| compound | space group | functional | result |
|---|---|---|---|
| Ni2HTeO6 | P1 | HSE06 hybrid DFT | theoretical band gap 2.12 eV |
| B8O | Pm | r2SCAN meta-GGA | mean atoms-in-molecules (AIM) charge on B 0.21 e; mean atoms-in-molecules (AIM) charge on O -1.67 e |
| Y3Mg3CuZnAl | P-6 | r2SCAN meta-GGA | DOS at the Fermi level 0.59 per eV per atom |
| Cs2BaSrF6 | P2_1/c | r2SCAN meta-GGA | electronic band gap at the r2SCAN level without SOC 6.89 eV |